At the DFT (r2SCAN) level, a pair made of a phosphorus-on-indium antisite defect and a carbon substitutional on phosphorus in zinc-blende InP (F-43m) (charge +1, C3v symmetry, local vibrational mode: the 7th highest of 8 found about its light atoms, in a phonon gap) (remark: further local modes may be missing) shows a share of the mode's kinetic energy (on the defect's P) of 0.24, a share of the mode's kinetic energy (on a P 2.33 Å from the defect's P, the highest in share of 3 such) of 0.24, a share of the mode's kinetic energy (on a P 2.33 Å from the defect's P, the 2nd highest in share of 3 such) of 0.14, a share of the mode's kinetic energy (on a P 2.33 Å from the defect's P, the 3rd highest in share of 3 such) of 0.11, a share of the mode's kinetic energy (on the defect's C) of 0.07 and a share of the mode's kinetic energy (on an In 2.38 Å from the defect's C, the higher in share of 2 such) of 0.04.
According to DFT (r2SCAN), Mg on Si's site next to P on C's site in 4H-SiC (P63mc) (4H polytype, charge -1, C3v symmetry, local vibrational mode: the 4th highest of 5, mostly of atoms other than the defect's Mg, 2-fold degenerate, in a phonon gap) has a share of the mode's kinetic energy (on a nearby Si, the lower in share of 2 such) of 0.04.
At the DFT (r2SCAN) level, P on Te's site next to P on Te's site in zinc-blende CdTe (F-43m) (charge +2, C1 symmetry, local vibrational mode: the 6th highest of 7 found about its light atoms) shows a share of the mode's kinetic energy (on a Cd 2.60 Å from the defect's P) of 0.05, a share of the mode's kinetic energy (on a Te 2.59 Å from the defect's P) of 0.02 and an angle of the motion from a ⟨111⟩ direction (for one of the defect's two P) of 17 degrees.
At the DFT (r2SCAN) level, Si on Hf's site next to Sr on Hf's site in HfO2 (Pca21) (charge -2, C1 symmetry, local vibrational mode: the highest of 3) shows a share of the mode's kinetic energy (on an O 1.66 Å from the defect's Si, the higher in share of 2 such) of 0.37, a share of the mode's kinetic energy (on an O 1.66 Å from the defect's Si, the lower in share of 2 such) of 0.32 and a share of the mode's kinetic energy (on the defect's Si) of 0.22.
According to DFT (r2SCAN), interstitial H next to interstitial H in CuAu-I ordered InGaAs2 (P-4m2) (In and Ga in alternate (001) planes (the real alloy is mostly random), charge 0, Cs symmetry, local vibrational mode: the highest of 4, mainly a stretch of H-H) has a share of the mode's kinetic energy (on one of the defect's two H) of 0.50, a share of the mode's kinetic energy (on the other of the defect's two H) of 0.50 and an angle of the motion from the c axis (for one of the defect's two H) of 22 degrees.
According to DFT (r2SCAN), a pair made of lithium at an interstitial site and a copper substitutional on zinc in wurtzite ZnO (P6_3mc) (charge 0, Cs symmetry, local vibrational mode: the 7th highest of 7, mainly a stretch of Zn-Li, in a phonon gap) has a share of the mode's kinetic energy (on the defect's Li) of 0.28, a share of the mode's kinetic energy (on an O 1.85 Å from the defect's Li, the higher in share of 2 such) of 0.18, a share of the mode's kinetic energy (on an O 1.85 Å from the defect's Li, the lower in share of 2 such) of 0.11, a share of the mode's kinetic energy (on a nearby Zn) of 0.07, a share of the mode's kinetic energy (on a Zn 2.43 Å from the defect's Li, the higher in share of 2 such) of 0.06 and a share of the mode's kinetic energy (on a Zn 2.43 Å from the defect's Li, the lower in share of 2 such) of 0.04.
At the DFT (r2SCAN) level, Al on La's site next to Sr on La's site in hexagonal La2O3 (P-3m1) (charge -1, C1 but nearly Cs symmetry, local vibrational mode: the 4th highest of 4) shows a share of the mode's kinetic energy (on the defect's Al) of 0.30, a share of the mode's kinetic energy (on an O 1.80 Å from the defect's Al, the highest in share of 3 such) of 0.21, a share of the mode's kinetic energy (on an O 1.80 Å from the defect's Al, the 2nd highest in share of 3 such) of 0.17, a share of the mode's kinetic energy (on an O 1.80 Å from the defect's Al, the 3rd highest in share of 3 such) of 0.14, a share of the mode's kinetic energy (on an O 1.79 Å from the defect's Al) of 0.07 and an angle of the motion from the c axis (for the defect's Al) of 14 degrees.
According to DFT (r2SCAN), a pair made of a titanium substitutional on hafnium and a phosphorus substitutional on silicon in hafnon (HfSiO4) (charge -1, Cs symmetry, local vibrational mode: the only one, mainly a stretch of O-P) (remark: may lie within the host's longitudinal optical band) has a share of the mode's kinetic energy (on an O 1.51 Å from the defect's P) of 0.55, a share of the mode's kinetic energy (on the defect's P) of 0.30 and an angle of the motion from the c axis (for the defect's P) of 59 degrees.
At the DFT (r2SCAN) level, a pair made of hydrogen at an interstitial site and a calcium substitutional on aluminum in wurtzite AlN (charge 0, Cs symmetry, local vibrational mode: the highest of 3, mainly a stretch of N-H) shows a share of the mode's kinetic energy (on the defect's H) of 0.94, a share of the mode's kinetic energy (on an N 1.02 Å from the defect's H) of 0.06 and an angle of the motion from the c axis (for the defect's H) of 71 degrees.
At the DFT (r2SCAN) level, Al on Zr's site next to Si on Zr's site in monoclinic ZrO2 (P21/c) (charge -1, C1 symmetry, local vibrational mode: the 3rd highest of 3) (remark: may lie within the host's longitudinal optical band) shows a share of the mode's kinetic energy (on an O 1.65 Å from the defect's Si) of 0.32, a share of the mode's kinetic energy (on an O 1.66 Å from the defect's Si, the higher in share of 2 such) of 0.27, a share of the mode's kinetic energy (on the defect's Si) of 0.18 and a share of the mode's kinetic energy (on an O 1.66 Å from the defect's Si, the lower in share of 2 such) of 0.15.
According to DFT (r2SCAN), a pair made of a vacant selenium site and a nitrogen substitutional on selenium in zinc-blende ZnSe (charge +1, Cs symmetry, local vibrational mode: the 3rd highest of 4, mainly a stretch of Zn-N) (remark: the structure may be metastable in r2SCAN) has a share of the mode's kinetic energy (on the defect's N) of 0.91, a share of the mode's kinetic energy (on a Zn 1.99 Å from the defect's N) of 0.06 and an angle of the motion from a ⟨111⟩ direction (for the defect's N) of 9 degrees.
At the DFT (r2SCAN) level, a pair made of a vacant arsenic site and a carbon substitutional on arsenic in zinc-blende AlAs (charge +2, Cs symmetry, local vibrational mode: the 4th highest of 8, mostly of atoms other than the defect's C) (remark: the structure may be metastable in r2SCAN; may lie within the host's longitudinal optical band) shows a share of the mode's kinetic energy (on an Al 1.95 Å from the defect's C) of 0.22, a share of the mode's kinetic energy (on an Al 2.04 Å from the defect's C) of 0.19, a share of the mode's kinetic energy (on an Al 2.03 Å from the defect's C, the higher in share of 2 such) of 0.18 and a share of the mode's kinetic energy (on an Al 2.03 Å from the defect's C, the lower in share of 2 such) of 0.18.
At the DFT (r2SCAN) level, a pair made of a tellurium substitutional on antimony and a silicon substitutional on antimony in zinc-blende GaSb (F-43m) (charge 0, Cs symmetry, local vibrational mode: the 3rd highest of 3) shows a share of the mode's kinetic energy (on the defect's Si) of 0.79, a share of the mode's kinetic energy (on a Ga 2.44 Å from the defect's Si) of 0.14, a share of the mode's kinetic energy (on a Ga 2.42 Å from the defect's Si) of 0.06 and an angle of the motion from a ⟨110⟩ direction (for the defect's Si) of 16 degrees.
At the DFT (r2SCAN) level, a pair made of a silicon substitutional on yttrium and a nitrogen substitutional on oxygen in cubic Y2O3 (Ia-3) (charge +3, C1 symmetry, local vibrational mode: the 4th highest of 5) shows a share of the mode's kinetic energy (on an O 1.66 Å from the defect's Si) of 0.35, a share of the mode's kinetic energy (on an O 1.65 Å from the defect's Si) of 0.29, a share of the mode's kinetic energy (on the defect's Si) of 0.17, a share of the mode's kinetic energy (on an O 1.64 Å from the defect's Si) of 0.14 and a share of the mode's kinetic energy (on the defect's N) of 0.03.
According to DFT (r2SCAN), a pair made of a titanium substitutional on indium and a silicon substitutional on indium in c-In2O3 (charge +2, C1 symmetry, local vibrational mode: the highest of 5 found about its light atoms, mainly a stretch of O-Si) has a share of the mode's kinetic energy (on an O 1.68 Å from the defect's Si) of 0.58, a share of the mode's kinetic energy (on the defect's Si) of 0.30, a share of the mode's kinetic energy (on an O 1.69 Å from the defect's Si) of 0.06 and an angle of the motion from a ⟨111⟩ direction (for the defect's Si) of 20 degrees.
At the DFT (r2SCAN) level, a pair made of a nitrogen substitutional on arsenic and a magnesium substitutional on gallium in zinc-blende GaAs (charge -1, C3v symmetry, local vibrational mode: the highest of 3, 2-fold degenerate) shows a share of the mode's kinetic energy (on the defect's N) of 0.94.
According to DFT (r2SCAN), a pair made of a substitutional carbon atom and a substitutional bismuth atom in diamond-cubic Ge (at the measured lattice, charge 0, C3v symmetry, local vibrational mode: the highest of 2, 2-fold degenerate) (remark: the cell may be too small) has a share of the mode's kinetic energy (on the defect's C) of 0.93, a share of the mode's kinetic energy (on a Ge 2.05 Å from the defect's C, the highest in share of 3 such) of 0.02, a share of the mode's kinetic energy (on a Ge 2.05 Å from the defect's C, the 2nd highest in share of 3 such) of 0.02 and a share of the mode's kinetic energy (on a Ge 2.05 Å from the defect's C, the 3rd highest in share of 3 such) of 0.02.